HSE run on CsSeCN(010) surface (Pnma), outermost layer CsSeCN, subsurface CsSeCN, from the bulk band edges finished: ionization potential (IP) = 5.67 eV
HSE run on C12H6Li2O4(102) surface (P21/c), outermost layer 2 H, subsurface O, from the bulk band edges finished: ionization potential (IP) = 6.22 eV
HSE run on elpasolite Rb2NaYF6 (Fm-3m), (100) surface, ending in half a plane of Rb2F2 over NaYF4, from the bulk band edges finished: ionization potential (IP) = 8.49 eV
r2SCAN+rVV10 run on AgVP2S6 (P2/c), (010) surface, ending in Ag over 2 S, from the bulk band edges finished: ionization potential (IP) = 5.70 eV
r²SCAN run on orthorhombic-I HfO2(121) surface (Pbca), outermost layer O, subsurface 4 O, from the bulk band edges finished: ionization potential (IP) = 7.54 eV
r2SCAN+rVV10 run on C26H36Cd2N2S6(001) surface (P-1), outermost layer H, subsurface CH4 (out of CdCH6), C (out of CS) and CNH2, from the bulk band edges finished: ionization potential (IP) = 3.93 eV
HSE run on In2SnTe (I-42d), (110) surface, ending in In over SnTe, from the bulk band edges finished: ionization potential (IP) = 4.73 eV
HSE run on Ag2SO3(001) surface (P21/c), outermost layer O, subsurface Ag, from the bulk band edges finished: ionization potential (IP) = 6.82 eV
HSE run on GaInAg2Te2Se2(11-1) surface (C2), outermost layer Ag, subsurface Se, from the bulk band edges finished: ionization potential (IP) = 5.62 eV
r²SCAN run on cubic perovskite ZnAgF3(210) surface, outermost layer ZnF2, subsurface AgF, from the bulk band edges finished: ionization potential (IP) = 6.87 eV
HSE run on CaBa2C6O6N6(0001) surface (R-3), outermost layer Ba, subsurface C3O3N3, from the bulk band edges finished: ionization potential (IP) = 6.67 eV
HSE run on BeZn2MgO4(101) surface (I-42m), outermost layer half a plane of Be, subsurface O, from the bulk band edges finished: ionization potential (IP) = 7.31 eV
r²SCAN run on ordered Ga0.875Al0.125P(110) surface (F-43m), outermost layer Ga3AlP4, subsurface Ga4P4, from the bulk band edges finished: ionization potential (IP) = 5.56 eV
HSE run on Sn2TiO4(100) surface (P42/mbc), outermost layer Sn (out of SnO2), subsurface 2 O (out of SnO2) and Sn, from the bulk band edges finished: ionization potential (IP) = 4.71 eV
r²SCAN run on ordered Mg0.25Zn0.75F2(100) surface (Cm), outermost layer F, subsurface Zn and F, from the bulk band edges finished: ionization potential (IP) = 8.35 eV
r2SCAN+rVV10 run on Sr5Sb3F (I4/mcm), (101) surface, ending in half a plane of Sr over Sb, from the bulk band edges finished: ionization potential (IP) = 2.24 eV
HSE run on Ca6ZrSe8 (Fm-3m), (100) surface, ending in Ca2ZrSe4 over Se, from the bulk band edges finished: ionization potential (IP) = 5.69 eV
r2SCAN+rVV10 run on ordered Cs0.4Li0.6I(010) surface (C2/m), outermost layer Cs2Li3I5, subsurface Cs2Li3I5, from the bulk band edges finished: ionization potential (IP) = 5.80 eV
r²SCAN run on ordered In0.125Ga0.875N(021) surface (Cm), outermost layer Ga4N3, subsurface N, from the bulk band edges finished: ionization potential (IP) = 6.00 eV
HSE run on c-BN(110) surface, outermost layer half a plane of BN, subsurface BN, from the bulk band edges finished: ionization potential (IP) = 7.22 eV
HSE run on Ti3HfBa4O12(110) surface (I4mm), outermost layer half a plane of O, subsurface Ba2HfTiO2, from the bulk band edges finished: ionization potential (IP) = 7.60 eV
HSE run on MgCrO4 (Cmcm), (011) surface, ending in 4 O over Cr, from the bulk band edges finished: ionization potential (IP) = 9.18 eV
r²SCAN run on Fe3LaBa2O9(10-11) surface (P-3m1), outermost layer half a plane of FeO2, subsurface BaO, from the bulk band edges finished: ionization potential (IP) = 4.54 eV
HSE run on ZrAlSbO6(110) surface (P42nm), outermost layer 2 O, subsurface O, from the bulk band edges finished: ionization potential (IP) = 8.77 eV
HSE run on ZrMnSr2S5(010) surface (Cmc21), outermost layer half a plane of S, subsurface MnS, from the bulk band edges finished: ionization potential (IP) = 6.73 eV
HSE run on MoSeS (P-3m1), (0001) surface, ending in Se over Mo, from the bulk band edges finished: ionization potential (IP) = 5.02 eV
r²SCAN run on Cu3PO4(10-12) surface (P-3m1), outermost layer 2 Cu (out of Cu2O2), subsurface O, 2 O (out of Cu2O2) and Cu, from the bulk band edges finished: ionization potential (IP) = 5.22 eV
r²SCAN run on Sc2S3 (R-3), (11-26) surface, ending in 2 S over ScS, from the bulk band edges finished: ionization potential (IP) = 5.89 eV
r2SCAN+rVV10 run on C28H22CuN8O6 (P-1), (010) surface, ending in half a plane of H over H, from the bulk band edges finished: ionization potential (IP) = 5.25 eV
r²SCAN run on SnMgNa2(10-10) surface (P63/mmc), outermost layer half a plane of Mg, subsurface Na2Sn, from the bulk band edges finished: ionization potential (IP) = 2.76 eV
r2SCAN+rVV10 run on TiBa4P4(210) surface (P-43n), outermost layer BaP (out of Ba5P), subsurface 3 Ba (out of Ba5P), BaP (out of Ba2P), BaP5, Ti, Ba5P (out of Ba5P2) and Ba2P5, from the bulk band edges finished: ionization potential (IP) = 3.17 eV
r²SCAN run on WCs2O4(101) surface (Pnma), outermost layer 2 O, subsurface Cs, from the bulk band edges finished: ionization potential (IP) = 6.24 eV